[r2SCAN+rVV10] α-cristobalite SiO₂(101) surface with 4.9 single silanol groups per nm², N atom (in C4H13N2Zr; bonded to 2 C and Zr; one of 2 alike) of the adsorbed product of the step O-Zr(NMe2)3* → O-ZrH(NMe2)2* + MeN=CH2 (earlier: Zr(NMe2)4 binds at O-H and loses NMe2 as HNMe2), coverage 0.61 per nm² (remark: the product may have lower forms): N-C bond distance = 1.45 Å, N-Zr bond distance = 2.03 Å, vertical distance above the highest heavy atom of the adsorbate-free surface = 2.6 Å